Formula  Symmetry  Method  Remark  Result
monoclinic NiIrCl5  C2/m, no. 12  r2SCAN+U+rVV10  the magnetic order is undecided  volume magnetization μ0M 0.16 T; energy of the lowest non-ferromagnetic order relative to the ferromagnetic state 0.0 meV per magnetic atom
trigonal Fe2CuGe  P-3m1, no. 164  r²SCAN  the magnetic order is undecided  volume magnetization μ0M 0.00 T; absolute spin polarisation at the Fermi level 0.00 %; energy of the lowest non-ferromagnetic order relative to the ferromagnetic state -2 meV per magnetic atom
triclinic Gd3CuO6  P-1, no. 2  r2SCAN+U  -  volume magnetization μ0M 0.00 T; energy of the lowest non-ferromagnetic order relative to the ferromagnetic state -3 meV per magnetic atom
triclinic CuPt2ScO6  P-1, no. 2  r²SCAN  the magnetic order is undecided  volume magnetization μ0M 0.05 T